Calculated properties

According to r²SCAN, Zr3RhPt2ZnIn2 (Amm2, no. 38) has a D(EF) with spin-orbit interaction of 0.56 per eV per atom.

According to r²SCAN, Ca2PtAlO6 (P21/c, no. 14) has a D(EF) with spin-orbit interaction of 0.41 per eV per atom and a cohesive energy including spin-orbit coupling of 5.38 eV atom⁻¹.

At the r²SCAN level, SrCu4Sb2 (P42/mnm, no. 136) shows a D(EF) with spin-orbit interaction of 0.27 per eV per atom.

At the r²SCAN level, Hf2TaPd (P4/mmm) shows a D(EF) with spin-orbit interaction of 0.69 per eV per atom.

At the r²SCAN level, MgTi2Pt3 (Cmmm, no. 65) shows a D(EF) with spin-orbit interaction of 0.56 per eV per atom and a cohesive energy including spin-orbit coupling of 5.34 eV atom⁻¹.

According to r²SCAN+rVV10, Ta2S8At (I422, no. 97) has a D(EF) with spin-orbit interaction of 0.25 per eV per atom.

According to r²SCAN, Ti3Pt2Ga4 (C2/m) has a D(EF) with spin-orbit interaction of 0.36 per eV per atom.

According to r²SCAN, TaRhPt4 (C2/m, no. 12) has a D(EF) with spin-orbit interaction of 0.75 per eV per atom and a cohesive energy including spin-orbit coupling of 6.07 eV atom⁻¹.

According to r²SCAN, MgPtAl3 (Pnma) has a D(EF) with spin-orbit interaction of 0.25 per eV per atom and a cohesive energy including spin-orbit coupling of 4.08 eV atom⁻¹.

At the r²SCAN level, YZrAu6 (Pmm2, no. 25) shows a D(EF) with spin-orbit interaction of 0.38 per eV per atom.

At the r²SCAN+rVV10 level, Rb2HgU3S8 (Cm, no. 8) shows a D(EF) with spin-orbit interaction of 0.22 per eV per atom.

At the r²SCAN level, FePd15Sn4 (P4/mmm, no. 123) shows a D(EF) with spin-orbit interaction of 0.38 per eV per atom.

At the r²SCAN level, Y2FeIrSi2 (P-4m2, no. 115) shows a D(EF) with spin-orbit interaction of 0.44 per eV per atom and a cohesive energy including spin-orbit coupling of 5.53 eV atom⁻¹.

At the r²SCAN level, Sr2RhIr3 (R-3m, no. 166) shows a D(EF) with spin-orbit interaction of 0.92 per eV per atom.

At the r²SCAN level, BaAu6Si (R-3m) shows a D(EF) with spin-orbit interaction of 0.37 per eV per atom.

According to r²SCAN, HfAgAu2 (Pmmn, no. 59) has a D(EF) with spin-orbit interaction of 0.40 per eV per atom.

According to r²SCAN+rVV10, Cu2GaTe3 (Cc, no. 9) has a D(EF) with spin-orbit interaction of 0.39 per eV per atom.

According to r²SCAN, AuBiAs2 (C2/m) has a D(EF) with spin-orbit interaction of 0.25 per eV per atom.

At the r²SCAN level, Au3Zn (Cmce, no. 64) shows a D(EF) with spin-orbit interaction of 0.20 per eV per atom.

At the r²SCAN level, PdAg5Au6 (C2/m, no. 12) shows a D(EF) with spin-orbit interaction of 0.26 per eV per atom.

According to r²SCAN, InNp2F8 (C2/m) has a D(EF) with spin-orbit interaction of 0.80 per eV per atom.

According to r²SCAN, MgPd8Sn2 (Immm, no. 71) has a D(EF) with spin-orbit interaction of 0.33 per eV per atom.

At the r²SCAN level, La2Au3ZnSi4 (P-4m2, no. 115) shows a D(EF) with spin-orbit interaction of 0.24 per eV per atom.

At the r²SCAN level, CaIr2Al2 (P4/mbm) shows a D(EF) with spin-orbit interaction of 0.27 per eV per atom and a cohesive energy including spin-orbit coupling of 5.18 eV atom⁻¹.

According to r²SCAN, Ti4AlSn (C2/m, no. 12) has a D(EF) with spin-orbit interaction of 0.56 per eV per atom.

According to r²SCAN, Ca4CePa3N8 (R-3m, no. 166) has a D(EF) with spin-orbit interaction of 0.33 per eV per atom.

According to r²SCAN, Pd2Au6Bi (C2/m) has a D(EF) with spin-orbit interaction of 0.35 per eV per atom.

At the r²SCAN level, NiPt3B2 (C2/m, no. 12) shows a D(EF) with spin-orbit interaction of 0.30 per eV per atom and a cohesive energy including spin-orbit coupling of 5.66 eV atom⁻¹.

According to r²SCAN, Zr2Ir3Al9 (Cmcm, no. 63) has a D(EF) with spin-orbit interaction of 0.11 per eV per atom and a cohesive energy including spin-orbit coupling of 5.36 eV atom⁻¹.

According to r²SCAN+rVV10, La5Y3Sb8 (R-3m) has a D(EF) with spin-orbit interaction of 0.09 per eV per atom.

According to r²SCAN+rVV10, BaAgAmSe3 (Cmcm, no. 63) has a D(EF) with spin-orbit interaction of 0.60 per eV per atom.

At the r²SCAN level, Pd12AuBi3 (P4/mmm, no. 123) shows a D(EF) with spin-orbit interaction of 0.30 per eV per atom.